Task: estimate the HSE06 result for Li2Si3O7 (Pbcm) (+1.6% uniaxial strain along [100], other dimensions held).
Answer: theoretical minimum direct band gap 7.192 eV, strain energy per atom 1.065 meV atom⁻¹ and uniaxial tensile stress (negative in compression) 1.746 GPa

Q: What does LDA give for WFe2Ni (P4/mmm) (+0.8% biaxial strain in the (001) plane) (remark: doubtful)?
A: The strain energy per atom is 1.693 meV atom⁻¹ and the direction-averaged in-plane stress σip (positive for tension) is 3.041 GPa.